Simulation summary

formula	space group	case	theory	result
cubic Zn4Se3S	P-43m, No. 215	gap: G0W0, wavelength: 589, thickness: 500	r2SCAN with independent particles and G0W0's gap	spread of the onset of absorption between polarisations 0.00 eV; absorption coefficient at 589 nm 0.00 per μm; limiting solar efficiency of a film 500 nm thick 5.6 %; electronic permittivity by independent particles 5.64; Abbe number 14.2
monoclinic PbSi23Se48	C2, No. 5	gap: HSE06, wavelength: 589, thickness: 500	r2SCAN with independent particles and HSE06's gap	spread of the onset of absorption between polarisations 0.12 eV; absorption coefficient at 589 nm 2.01 per μm; limiting solar efficiency of a film 500 nm thick 22.7 %; electronic permittivity by independent particles 5.68
rhombohedral MgInGaO4	R3m, No. 160	gap: HSE06, wavelength: 589, thickness: 500	r2SCAN with independent particles and HSE06's gap	spread of the onset of absorption between polarisations 0.31 eV; absorption coefficient at 589 nm 0.00 per μm; limiting solar efficiency of a film 500 nm thick 0.1 %; electronic permittivity by independent particles 3.44; Abbe number 32.7
monoclinic K2Se2O7	C2/c, No. 15	gap: G0W0, wavelength: 589, thickness: 500	r2SCAN+rVV10 with independent particles and G0W0's gap	spread of the onset of absorption between polarisations 0.16 eV; absorption coefficient at 589 nm 0.00 per μm; limiting solar efficiency of a film 500 nm thick 0.0 %; electronic permittivity by independent particles 2.56; Abbe number 70.6
Ca2PN3	Cmce	gap: HSE06, wavelength: 589, thickness: 500	r2SCAN with independent particles and HSE06's gap	spread of the onset of absorption between polarisations 0.57 eV; absorption coefficient at 589 nm 0.00 per μm; limiting solar efficiency of a film 500 nm thick 0.0 %; electronic permittivity by independent particles 4.53; Abbe number 27.4
Ca3TeO6	P21/c	gap: HSE06, wavelength: 589, thickness: 500	r2SCAN with independent particles and HSE06's gap	spread of the onset of absorption between polarisations 0.06 eV; absorption coefficient at 589 nm 0.00 per μm; limiting solar efficiency of a film 500 nm thick 0.0 %; electronic permittivity by independent particles 3.30; Abbe number 50.7
cubic In2Ge2O7	Fd-3m, No. 227	gap: HSE06, wavelength: 589, thickness: 500	r2SCAN with independent particles and HSE06's gap	spread of the onset of absorption between polarisations 0.00 eV; absorption coefficient at 589 nm 0.00 per μm; limiting solar efficiency of a film 500 nm thick 0.0 %; electronic permittivity by independent particles 3.94; Abbe number 33.8
tetragonal Sr3Al2O6	I4/mmm, No. 139	gap: HSE06, wavelength: 589, thickness: 500	r2SCAN with independent particles and HSE06's gap	spread of the onset of absorption between polarisations 0.69 eV; absorption coefficient at 589 nm 0.00 per μm; limiting solar efficiency of a film 500 nm thick 0.0 %; electronic permittivity by independent particles 3.24; Abbe number 47.2
layered perovskite Ca3Ti2O7	-	gap: HSE06, wavelength: 589, thickness: 500	r2SCAN with independent particles and HSE06's gap	spread of the onset of absorption between polarisations 0.41 eV; absorption coefficient at 589 nm 0.00 per μm; limiting solar efficiency of a film 500 nm thick 0.0 %; electronic permittivity by independent particles 4.43; Abbe number 23.5
monoclinic Re3Se4Br	P21/c, No. 14	gap: G0W0, wavelength: 589, thickness: 500	r2SCAN+rVV10 with independent particles and G0W0's gap	spread of the onset of absorption between polarisations 0.04 eV; absorption coefficient at 589 nm 0.00 per μm; limiting solar efficiency of a film 500 nm thick 14.6 %; electronic permittivity by independent particles 9.09
MgZnO2	P3m1	gap: HSE06, wavelength: 589, thickness: 500	r2SCAN with independent particles and HSE06's gap	spread of the onset of absorption between polarisations 0.25 eV; absorption coefficient at 589 nm 0.00 per μm; limiting solar efficiency of a film 500 nm thick 1.1 %; electronic permittivity by independent particles 3.14; Abbe number 25.3
calcite-type AlBO3	R-3c	gap: HSE06, wavelength: 193, thickness: 500	r2SCAN with independent particles and HSE06's gap	spread of the onset of absorption between polarisations 0.11 eV; absorption coefficient at 193 nm 0.00 per μm; limiting solar efficiency of a film 500 nm thick 0.0 %; electronic permittivity by independent particles 2.92; Abbe number 92.9